Calculated properties

Calculations on a free-standing (010) slab of nonpolar orthorhombic (Pbcn) ZrO2 with 2 cation layers (indices defined for lattice constants 5.0, 5.6, 5.2 Å, nothing adsorbed) with PBEsol on r2SCAN+rVV10 geometries (remark: not checked against measurements; the Pbcn crystal isn't quite a minimum; the film left that phase as it relaxed, and what it became depends on the search) yield a slab energy in excess of the bulk crystal divided by the total area of both surfaces of 1.145 J m⁻², an energy difference E − Em (m: bulk monoclinic P21/c phase) of 1091.1 meV per cation and an absolute vacuum-level difference between the two surfaces of 0.00 eV. Calculations on a free-standing (011) slab of polar orthorhombic (Pca21) Hf0.5Zr0.5O2 with 8 cation layers (polar axis c, Hf and Zr in alternate planes, at -3% biaxial strain, bare, faces named by its polarization as cut) with r2SCAN+rVV10 (remark: not checked against measurements; the film left that phase as it relaxed, and what it became depends on the search) yield a surface excess energy per unit area, averaged over both sides and referenced to the equally strained crystal of 1.568 J m⁻², a total energy referenced to the zero-strain bulk monoclinic phase (space group P21/c) of 546.8 meV per cation and a vacuum level step across the film (positive-polarization side minus negative-polarization side) of 0.00 eV. Calculations on a free-standing (101) slab of polar orthorhombic (Pca21) HfO2 with 8 cation layers (c-axis polarization, per 36 Å² cell: 2 extra OH⁻ on the positive side, 2 extra H⁺ on the negative side) with r2SCAN+rVV10 (remark: not checked against measurements; includes the effect of the field from its faces' net charge) yield a surface excess energy per unit area relative to the parent crystal and gaseous H2O at 0 K, averaged over both sides of 1.257 J m⁻², an energy measured from the monoclinic (P21/c) bulk and a reservoir of free H2O at 0 K of 401.7 meV per cation and an energy of reaction of the pristine film with H2O, per charge pair formed on its faces (negative if exothermic) of -2.528 eV.